compound & symmetry & system & method & calculated band gap E_g [eV] \\
\hline
MgV2O6 (magnesium metavanadate) & C2/m & under uniaxial strain of +0.8% in the [100] direction & DFT (PBEsol) & 2.5 \\